First-principles data

Within r2SCAN, triclinic Ba2Ir2As2N (P-1, #2) is found to have a per-atom electron population of the occupied As(4p) states of 3.9, a centroid of the occupied As 4p PDOS (EF = 0) of -3.79 eV, a per-atom electron population of the occupied N(2p) states of 4.1 and a centroid of the occupied N 2p PDOS (EF = 0) of -5.57 eV.
tetragonal BaZn2SnBi (P4/nmm, #129) was studied in r2SCAN+rVV10, where its per-atom electron population of the occupied Sn(5p) states equals 4.1, its centroid of the occupied Sn 5p PDOS (EF = 0) equals -2.50 eV, its per-atom electron population of the occupied Bi(6s) states equals 1.9, its centroid of the occupied Bi 6s PDOS (EF = 0) equals -11.29 eV, its per-atom electron population of the occupied Bi(6p) states equals 4.1 and its centroid of the occupied Bi 6p PDOS (EF = 0) equals -3.09 eV.
Within r2SCAN, rhombohedral Cs2Mo15S19 (R-3c, #167) is found to have a per-atom electron population of the occupied Cs(5p) states of 6.0, a centroid of the occupied Cs 5p PDOS (EF = 0) of -8.22 eV, a per-atom electron population of the occupied Mo(4d) states of 5.1, a centroid of the occupied Mo 4d PDOS (EF = 0) of -2.64 eV, a per-atom electron population of the occupied S(3p) states of 4.5 and a centroid of the occupied S 3p PDOS (EF = 0) of -3.62 eV.
Within r2SCAN+rVV10, trigonal Mg2GeI6 (P-31m, #162) is found to have a per-atom electron population of the occupied Ge(4s) states of 2.0, a germanium 4s band centre (filled states only, valence band top at zero) of -6.41 eV, a per-atom electron population of the occupied Ge(4p) states of 1.9, a per-atom electron population of the occupied I(5p) states of 5.5 and an iodine 5p band centre (filled states only, valence band top at zero) of -2.10 eV.
monoclinic Li4Co3Sn3Sb2O16 (Cm, #8) was studied in r2SCAN+U, where its per-atom electron population of the occupied Co(3d) states equals 7.2, its cobalt 3d band centre (filled states only, valence band top at zero) equals -2.76 eV, its per-atom electron population of the occupied Sn(5s) states equals 0.6, its tin 5s band centre (filled states only, valence band top at zero) equals -7.72 eV, its per-atom electron population of the occupied Sn(5p) states equals 0.9 and its tin 5p band centre (filled states only, valence band top at zero) equals -5.39 eV.
gadolinite (Y2Be2FeSi2O10) was studied in r2SCAN+U, where its per-atom electron population of the occupied Y(4d) states equals 1.1, its yttrium 4d band centre (filled states only, valence band top at zero) equals -4.42 eV, its per-atom electron population of the occupied Fe(3d) states equals 6.2, its iron 3d band centre (filled states only, valence band top at zero) equals -3.04 eV, its per-atom electron population of the occupied Si(3p) states equals 0.9 and its silicon 3p band centre (filled states only, valence band top at zero) equals -6.00 eV.
Within r2SCAN, ilmenite NaBiO3 is found to have a per-atom electron population of the occupied Bi(6s) states of 1.0, a bismuth 6s band centre (filled states only, valence band top at zero) of -8.06 eV, a per-atom electron population of the occupied Bi(6p) states of 1.1, a bismuth 6p band centre (filled states only, valence band top at zero) of -3.17 eV, a per-atom electron population of the occupied O(2p) states of 5.0 and an oxygen 2p band centre (filled states only, valence band top at zero) of -1.26 eV.
orthorhombic Y2IrP (Amm2, #38) was studied in r2SCAN, where its per-atom electron population of the occupied Y(4d) states equals 2.0, its centroid of the occupied Y 4d PDOS (EF = 0) equals -2.46 eV, its per-atom electron population of the occupied Ir(5d) states equals 8.1, its centroid of the occupied Ir 5d PDOS (EF = 0) equals -2.23 eV, its per-atom electron population of the occupied P(3p) states equals 3.9 and its centroid of the occupied P 3p PDOS (EF = 0) equals -3.29 eV.
Within r2SCAN+rVV10, monoclinic Rb3Pb2PaSe6 (C2/m, #12) is found to have a per-atom electron population of the occupied Pa(5f) states of 1.7, a protactinium 5f band centre (filled states only, valence band top at zero) of -0.98 eV, a per-atom electron population of the occupied Se(4p) states of 4.7 and a selenium 4p band centre (filled states only, valence band top at zero) of -1.58 eV.
YbFeB4 (Pbam) was studied in r2SCAN, where its per-atom electron population of the occupied Yb(5d) states equals 2.0, its centroid of the occupied Yb 5d PDOS (EF = 0) equals -5.13 eV, its per-atom electron population of the occupied Yb(4f) states equals 13.5, its centroid of the occupied Yb 4f PDOS (EF = 0) equals -0.58 eV, its per-atom electron population of the occupied Fe(3d) states equals 6.7 and its centroid of the occupied Fe 3d PDOS (EF = 0) equals -2.56 eV.
Y2RhGa3 (Cm) was studied in r2SCAN, where its per-atom electron population of the occupied Y(4d) states equals 2.0, its centroid of the occupied Y 4d PDOS (EF = 0) equals -2.39 eV, its per-atom electron population of the occupied Rh(4d) states equals 8.4, its centroid of the occupied Rh 4d PDOS (EF = 0) equals -2.39 eV, its per-atom electron population of the occupied Ga(4s) states equals 1.1 and its centroid of the occupied Ga 4s PDOS (EF = 0) equals -6.75 eV.
cubic WNi4Pt (F-43m, #216) was studied in r2SCAN, where its per-atom electron population of the occupied W(5d) states equals 5.0, its centroid of the occupied W 5d PDOS (EF = 0) equals -3.51 eV, its per-atom electron population of the occupied Ni(3d) states equals 8.8, its centroid of the occupied Ni 3d PDOS (EF = 0) equals -2.37 eV, its per-atom electron population of the occupied Pt(5d) states equals 8.9 and its centroid of the occupied Pt 5d PDOS (EF = 0) equals -4.11 eV.